Computed values

Compound; Theory; Remark; Eth (thermochemical, 0 K) [eV]
gas-phase reaction e + InHBr2 → InBr2 + H⁺ + 2e; ωB97M-V//ωB97X-D3(BJ); not checked against measurements; 16.27